First-principles data

formula & space group & system & theory & remark & ionization potential (IP) [eV] \\
\hline
tetragonal MgAg$_2$SiS$_4$ & I$\bar{4}$2m, No. 121 & (100) slab, 8.2 Å film & r2SCAN+D3(BJ) & - & 5.82 \\
monoclinic FeBi$_2$F$_8$ & C2/m, No. 12 & (010) slab, 3.7 Å film & HSE06 hybrid DFT & - & 6.04 \\
trigonal GaAl$_3$P$_2$As$_2$ & P3m1, No. 156 & (11$\bar{2}$0) slab, 3.9 Å film & DFT (PBEsol) & - & 5.80 \\
GeP & R3m & sheet, 4 layers & HSE06+D3(BJ) & doubtful & 5.12 \\